According to SCAN, orthorhombic FeB4(010) (10.5 Å thick) (remark: doubtful: it includes the strain energy of another functional's geometry) has a surface energy γ of 3.81 J m-2.
At the RPBE level, the (100) surface of In2TeS (Pmn21) (6.3 Å film) (remark: doubtful) shows a theoretical E_g of 0.26 eV.
At the GGA-PBE level, SnSiGe(010) (#8) (slab thickness 6.3 Å, H-passivated) shows a conduction band minimum below the vacuum level of 3.40 eV.
According to GGA-PBE, InCu2Sb (#187) has a single-crystal elastic constant C13 of 47.57 GPa, a single-crystal elastic constant C33 of 138.5 GPa, a single-crystal elastic constant C44 of 41.55 GPa, a ν_VRH of 0.324, a longitudinal sound velocity v_l (polycrystalline) of 3.889 km s⁻¹ and a shear sound speed (polycrystalline) of 1.983 km s⁻¹.
According to LAK, marcasite-type OsP2(010) (11.8 Å thick) has a conduction band minimum below the vacuum level of 4.78 eV.
At the GGA-PBE level, substitutional bismuth on the molybdenum site in a sheet of ordered W0.5Mo0.5S2 (Bi doping level: 25%) shows a vacuum work function of 5.52 eV.
According to vdW-DF-cx, substitutional nitrogen on the oxygen site in InLiO (#123) (1 in every 8 substituted) has a DOS near E_F (about ±0.4 eV) of 0.238 states/eV per atom.
At the GGA-PBEsol level, Ge3SSeTe(010) (#8) (8.0 Å thick) (remark: doubtful: it includes the strain energy of another functional's geometry) shows a surface energy γ of 0.30 J m-2.